crystal  space group  experimental value  functional  ΔH$_f$ [eV per atom]
tin(II) bromide (SnBr$_2$)  No. 20  SnBr2 (Pnma): formation enthalpy -63.6 kcal/mol (single crystal, 298 K)  r²SCAN+rVV10  -0.79